Simulation summary

| formula | space group | method | remark | formation enthalpy [eV/atom] |
|---|---|---|---|---|
| MoSn4 | I-42m | r²SCAN | - | 0.2 |
| TiPtCo2Si4 | Pm | LAK | doubtful: it includes the strain energy of another functional's geometry | -0.3 |